Crystal, Case, Functional, Remark, Result
bare Cu(100) surface, "ordered monolayer of the thiol C18H38S (R-SH → RS* + ½ H2, R = octadecyl), molecular coverage 5.26 nm⁻², 2 per periodic cell", optB88-vdW on rev-vdW-DF2 geometries, not checked against measurements; without the metal adatoms that real thiolates bind, "reaction energy per molecule (from the uncoated surface and the gas, negative if favourable) -3.48 eV"
CH3CH(CH3)NCHCHNC(CH)CH3* → CH3CH(CH3)NCCHNC(CH)CH3* + H* on Al/Co-terminated CoAl(110), -, harmonic transition-state theory on r2SCAN+rVV10//rev-vdW-DF2, the same calculation in rev-vdW-DF2 missed its lab check on barriers; the program warned about an electronic state; the slab's lower magnetic state isn't used, "log10 of the forward rate constant in s⁻¹ (200 °C) 6.5; log10 of the forward rate constant in s⁻¹ (300 °C) 7.7; log10 of the forward rate constant in s⁻¹ (400 °C) 8.6; log10 of the backward rate constant in s⁻¹ (300 °C, per site at unit coverages) 1.7"